an interstitial Ir atom in porous organosilicate glass (SiCOH) with two methyls per three Si atoms (charge state -1, E$_{F}$ at midgap, averaged over the lowest-energy site of each cell) was studied in HSE06 on r2SCAN geometries (remark: not checked against measurements; the glass is a bond-switching model), where its solution energy relative to a free Ir atom equals -1.24 eV. Within optB86b-vdW on r2SCAN geometries, a germanium-for-rhodium substitution in rhodium silicide (No. 62) (chemical-potential range limited by precipitation of the pure elements or by vacancies forming spontaneously, without other compounds as competing phases) (remark: not checked against measurements) is found to have a Ge impurity formation energy in the Rh-rich limit, referenced to bulk Ge of 2.93 eV and a Ge impurity formation energy in the Si-rich limit, referenced to bulk Ge of 1.36 eV. Within r2SCAN meta-GGA, an Rh atom dissolved interstitially in amorphous Y$_{2}$Si$_{2}$O$_{7}$ (charge state -1, E$_{F}$ at midgap, averaged over the lowest-energy site of each cell) (remark: not checked against measurements; a learned potential made the glass) is found to have a heat of solution relative to bulk Rh of 3.22 eV and a solution energy relative to a free Rh atom of -2.19 eV. an Ge atom dissolved interstitially in amorphous Si$_{2}$N$_{2}$O (charge state +2, E$_{F}$ at midgap, averaged over the lowest-energy site of each cell) was studied in DD-PBE0 on r2SCAN geometries (remark: not checked against measurements; a learned potential made the glass; the guest binds to a flaw of the glass in some cells), where its solution energy relative to a free Ge atom equals -0.81 eV. Within RPBE on r2SCAN geometries, a rhenium-for-aluminum substitution in AlN$_{2}$Ti (No. 141) (chemically ordered alloy) (remark: not checked against measurements) is found to have a defect formation energy of dissolved Re, chemical potentials fixed by bulk Re and bulk Al of 2.49 eV. Within r2SCAN meta-GGA, an P atom dissolved interstitially in amorphous Ru$_{37}$Ta$_{37}$N$_{26}$ (initially placed in the largest voids and relaxed, averaged over sites) (remark: not checked against measurements; a learned potential made the glass) is found to have a heat of solution relative to bulk P of -0.23 eV. Within PBEsol on rescaled r2SCAN geometries, nitrogen trapped by the aluminum vacancy in niobium trialuminide (No. 139) (energetically preferred Al site, 3 Al and 2 Nb around N, vacancy creation energy counted, N supplied by N$_{2}$ gas, removed Al transferred to its elemental reservoir) (remark: not checked against measurements) is found to have a solution energy E$_{sol}$ excluding zero-point energy of 1.48 eV and a solution energy E$_{sol}$ with r²SCAN ZPE of 1.50 eV. Within PBEsol on r2SCAN geometries, interstitial tungsten in hafnium carbide (No. 225) (remark: not checked against measurements) is found to have a heat of solution of W from bulk tungsten of 10.27 eV. one excess Y atom in hydrogenated a-SiCN at 21 at.% H (charge state +1, E$_{F}$ at midgap, averaged over the lowest-energy site of each cell) was studied in r2SCAN meta-GGA (remark: not checked against measurements; the glass is a bond-switching model; the guest binds to a flaw of the glass in some cells; the glass settled further in some cells), where its heat of solution relative to bulk Y equals -2.30 eV and its solution energy relative to a free Y atom equals -6.41 eV. V on Ni's site in Ni2Al3 (P-3m1) was studied in optB86b-vdW on r2SCAN geometries (remark: not checked against measurements), where its defect formation energy of dissolved V, chemical potentials fixed by bulk V and bulk Ni equals 2.91 eV. Within r2SCAN+rVV10 on rescaled r2SCAN geometries, carbon trapped by the niobium vacancy in diniobium nitride (No. 162) (C uptake from CH$_{4}$ with H$_{2}$ evolution, at a site bordered by 5 Nb and 2 N, counting the cost of creating the vacancy by moving one Nb to its elemental phase) (remark: not checked against measurements; a site further from the vacancy may bind it more) is found to have a solution energy E$_{sol}$ excluding zero-point energy of 3.79 eV and a solution energy E$_{sol}$ with r²SCAN ZPE of 3.23 eV. Within PBEsol on r2SCAN geometries, a niobium-for-silicon substitution in zirconium disilicide (No. 63) (most stable of the symmetry-inequivalent sites) (remark: not checked against measurements) is found to have a defect formation energy of dissolved Nb, chemical potentials fixed by bulk Nb and bulk Si of 1.63 eV. Within r2SCAN meta-GGA, a tin-for-tantalum substitution in N$_{5}$Ta$_{4}$ (No. 87) (remark: not checked against measurements) is found to have a defect formation energy of dissolved Sn, chemical potentials fixed by bulk Sn and bulk Ta of 5.08 eV. One NO molecule in amorphous SiO2 of ordinary density, built by bond switching (at one cell's lowest site, centred 3.1 Å from the nearest atom of the undisturbed glass, closest contact O to O 2.92 Å) was studied in PBE0-D3(BJ) on r2SCAN+rVV10 geometries (remark: not checked against measurements; the glass is a bond-switching model; the search can miss sites where the gas takes an electron or reacts), where its solution energy (relative to the free gas, negative if bound) equals -0.27 eV. Within r2SCAN meta-GGA, an iron-for-aluminum substitution in purple plague (No. 225) (chemical-potential range limited by precipitation of the pure elements or by vacancies forming spontaneously, without other compounds as competing phases) (remark: not checked against measurements) is found to have a Fe impurity formation energy in the Au-rich limit, referenced to bulk Fe of 0.86 eV and a Fe impurity formation energy in the Al-rich limit, referenced to bulk Fe of 1.59 eV. Be on Al's site in V2AlC (P63/mmc) was studied in optB86b-vdW on r2SCAN geometries (remark: not checked against measurements), where its defect formation energy of dissolved Be, chemical potentials fixed by bulk Be and bulk Al equals 0.99 eV. Fe on Al's site in IrAl (Pm-3m) was studied in optB86b-vdW on r2SCAN geometries (remark: not checked against measurements), where its defect formation energy of dissolved Fe, chemical potentials fixed by bulk Fe and bulk Al equals 1.77 eV. Within r2SCAN+rVV10 on rescaled r2SCAN geometries, interstitial bromine in cobalt monosilicide (No. 198) (lowest-energy site, Br coordinated by 3 Co and 3 Si, host Co pushed off lattice sites, Br from HBr with H$_{2}$ released) (remark: not checked against measurements; the small cell strains the interstitial, raising its energy) is found to have a solution energy E$_{sol}$ excluding zero-point energy of 11.57 eV and a solution energy E$_{sol}$ with r²SCAN ZPE of 11.58 eV. Within RPBE on r2SCAN geometries, a cadmium-for-titanium substitution in titanium nitride (No. 225) (chemical-potential range limited by precipitation of the pure elements or by vacancies forming spontaneously, without other compounds as competing phases) (remark: not checked against measurements) is found to have a Cd impurity formation energy in the Ti-rich limit, referenced to bulk Cd of 4.99 eV and a Cd impurity formation energy in the N-rich limit, referenced to bulk Cd of 3.22 eV. Within r2SCAN meta-GGA, an Ir atom dissolved interstitially in amorphous Si$_{2}$N$_{2}$O (charge state 0, averaged over the lowest-energy site in each cell) (remark: not checked against measurements; a learned potential made the glass; the guest binds to a flaw of the glass in some cells) is found to have a heat of solution relative to bulk Ir of 2.35 eV and a solution energy relative to a free Ir atom of -4.76 eV. Within r2SCAN meta-GGA, a scandium-for-tantalum substitution in tantalum hemicarbide (No. 164) (chemical-potential range limited by precipitation of the pure elements or by vacancies forming spontaneously, without other compounds as competing phases) (remark: not checked against measurements) is found to have a Sc impurity formation energy in the Ta-rich limit, referenced to bulk Sc of 0.37 eV and a Sc impurity formation energy in the C-rich limit, referenced to bulk Sc of -0.73 eV. Within r2SCAN on r2SCAN+rVV10 geometries, one triplet O2 molecule in amorphous Nb$_{2}$O$_{5}$ network (deepest energy well in a single cell, centered 2.87 Å from the closest atom of the undisturbed matrix, with a closest O–O contact of 2.92 Å) (remark: not checked against measurements; a learned potential made the glass; the search can miss sites where the gas takes an electron or reacts) is found to have a solution energy (relative to the free gas, negative if bound) of -0.05 eV. A cobalt-for-aluminum substitution in Al$_{3}$Ru$_{2}$ (No. 139) (lowest-energy inequivalent site, rich limits bounded by the elemental phases or spontaneous vacancy formation, competing compounds not considered) was studied in r2SCAN meta-GGA (remark: not checked against measurements), where its Co impurity formation energy in the Ru-rich limit, referenced to bulk Co equals 0.48 eV and its Co impurity formation energy in the Al-rich limit, referenced to bulk Co equals 1.76 eV. Within DD-PBE0 on r2SCAN geometries, an La atom dissolved interstitially in amorphous Si$_{4}$O$_{5}$N$_{2}$ (charge state +3, E$_{F}$ at midgap, averaged over the lowest-energy site of each cell) (remark: not checked against measurements; a learned potential made the glass) is found to have a solution energy relative to a free La atom of -4.56 eV.